* VFeAs2 (vanadium iron arsenide) (Pmn21): r2SCAN meta-GGA energy of the lowest non-ferromagnetic order relative to the ferromagnetic state 20 meV per magnetic atom
* Ni6InSb (Fm-3m): r2SCAN meta-GGA (remark: the magnetic order is undecided) energy of the lowest non-ferromagnetic order relative to the ferromagnetic state 0.0 meV per magnetic atom
* La8Sb7 (Fm-3m): r2SCAN meta-GGA energy of the lowest non-ferromagnetic order relative to the ferromagnetic state 3 meV per magnetic atom